DFT results

Calculations on [Zn(C3H3NS)(H2O)5]²⁺ in aqueous solution (octahedral, singlet, ligand bound by 1 ring N; ligand, in any protonation state: thiazole) with ωB97M-V/SMD//B3LYP-D4 with no outer waters yield a Wiberg bond order from Zn to the ligand's ring N of 0.16, a lowest Wiberg bond order from Zn to water of 0.10 and a highest Wiberg bond order from Zn to water of 0.11.